Calculated properties

Calculations on Cu4Al4TeSe3S4 (P1) with HSE06 (remark: doubtful: it includes the strain energy of another functional's geometry) yield an energy of mixing ΔE$_{mix}$ (reference states: CuAlSeS and CuAlTeS, both in space group P-4) of 5.173 meV/atom.